DFT results

Compound  System  Theory  Remark  C 1s core-electron binding energy (CEBE) shift relative to C attached to O and 2 C in hexafluoroacetylacetone vapor, with heavy neighbors 1.31, 1.36 and 1.52 Å away [eV]
OH-terminated amorphous SiO2 (4.1 OH nm⁻²)  C atom (in a molecule with no bond to the surface; bonded to O and 2 C; one of 2 alike) of intact adsorbed hexafluoroacetylacetone (enol), coverage 0.69 per nm²  HSE06 ΔSCF on r2SCAN+rVV10 geometries  not checked against measurements; one small patch, and a learned potential made the glass; the surface is metastable, as it has a lower form  -0.60